DFT results

## TiIrCuAl₆ (space group P4mm, tetragonal)
MS-PBEl results
calculated band gap: 0.00 eV